r2SCAN+rVV10 predicts that C10H16Cl4CoN6O2 (C2/c) has a magnetization of 0.086 T.